First-principles data

Calculations on Rb2AuCuSe2 [No. 12] with GGA-PBEsol yield a transverse elastic wave velocity in the polycrystal of 1.188 km s⁻¹ and a θD^el of 122.8 K.
Calculations on Cu2AlInSeSTe2 [P1] with PET-MAD-S 1.6+D3(BJ) (machine-learned potential) yield a transverse elastic wave velocity in the polycrystal of 2.093 km s⁻¹ and a θD^el of 240.7 K.
With GGA-PBEsol, we obtain for Cd4Se2STe [No. 6] a transverse elastic wave velocity in the polycrystal of 1.633 km s⁻¹ and a θD^el of 179.1 K.
With GGA-PBEsol, we obtain for CrB-type NiB a transverse elastic wave velocity in the polycrystal of 3.992 km s⁻¹ and a θD^el of 669.6 K.
Calculations on Ba2MnH7 [No. 8] with r²SCAN yield a transverse elastic wave velocity in the polycrystal of 1.774 km s⁻¹ and a θD^el of 251.3 K.
With GGA-PBEsol, we obtain for ZnCdHg2SeS2Te [No. 6] a transverse elastic wave velocity in the polycrystal of 1.548 km s⁻¹ and a θD^el of 174.1 K.
With GGA-PBEsol, we obtain for BaAsBS4 [C2/m] a transverse elastic wave velocity in the polycrystal of 1.568 km s⁻¹ and a θD^el of 180.9 K.
With PET-MAD-S 1.6 (machine-learned potential), we obtain for Ba3SrBe2As4 [No. 8] a transverse elastic wave velocity in the polycrystal of 2.295 km s⁻¹ and a θD^el of 245.0 K.
Calculations on Pd3Ni3CuAu2In3 [No. 2] with GGA-PBEsol yield a transverse elastic wave velocity in the polycrystal of 2.257 km s⁻¹ and a θD^el of 306.8 K.
Calculations on Cd2Mg3ZnSe6 [No. 1] with HSE yield a transverse elastic wave velocity in the polycrystal of 2.059 km s⁻¹ and a θD^el of 230.5 K.
With HISS, we obtain for AgAuCuVTe4 [P222] a transverse elastic wave velocity in the polycrystal of 1.405 km s⁻¹ and a θD^el of 149.0 K.
Calculations on ordered AlAs0.2Sb0.8 [No. 82] with GGA-PBEsol yield a transverse elastic wave velocity in the polycrystal of 2.712 km s⁻¹ and a θD^el of 296.3 K.
Calculations on Ba2Mg3O5 [No. 71] with GGA-PBEsol yield a transverse elastic wave velocity in the polycrystal of 3.423 km s⁻¹ and a θD^el of 469.3 K.
Calculations on Sc2Ga3N5 [Imm2] with GGA-PBEsol yield a transverse elastic wave velocity in the polycrystal of 3.615 km s⁻¹ and a θD^el of 520.5 K.
Calculations on Ca2MgIn3Zn4 [No. 21] with PET-OMAD-S (machine-learned potential) yield a transverse elastic wave velocity in the polycrystal of 2.167 km s⁻¹ and a θD^el of 258.1 K.
Calculations on Mg3HgZn2S2Se4 [No. 1] with PET-OMat-S+D3(BJ) (machine-learned potential) yield a transverse elastic wave velocity in the polycrystal of 2.023 km s⁻¹ and a θD^el of 234.7 K.